Computed values

LDA predicts that W substituting for Mo in Ti2MoSi2 (space group P4/mbm) (1 in 6) (remark: doubtful: it includes the strain energy of another functional's geometry) has a substitution energy of 0.19 eV.

PBEsol gives Br_Se (site 2 of 2) in GaS3Se4Y8 (space group R-3m) (1 in 8) a substitution energy of 1.17 eV.